DD-PBE0 on HSE06 geometries predicts that a K-for-Ga substitution (KGa) in wurtzite gallium nitride (charge -1, spin 1/2, about Cs symmetry, nucleus: Ga with 4 N at 1.94 to 1.95 Å, 3.27 Å from the atom with the most spin) (remark: the isotropic part lacks core polarization) has a Fermi contact term for ⁶⁹Ga of -5.54 MHz and a ⁶⁹Ga anisotropic hyperfine parameter b (A∥ = a + 2b) of 0.54 MHz.

ωB97X-D3(BJ) predicts that the gas-phase ligand exchange Co(tmeda)Cl2 + Al(C2H5)3 → Co(tmeda)(C2H5)Cl + Al(C2H5)2Cl (tmeda: tetramethylethylenediamine) has a Co-C distance (new bond, first product) of 2.00 angstrom, a Co-C Mayer BO (bond formed, product 1) of 0.94, a Hirshfeld charge q(Co) in the first product of 0.23 e, a d(Al–Cl) of the new bond in the second product of 2.11 angstrom, an Al-Cl Mayer BO (bond formed, product 2) of 1.14 and a charge on the aluminum centre in the second product by Hirshfeld partitioning of 0.56 e.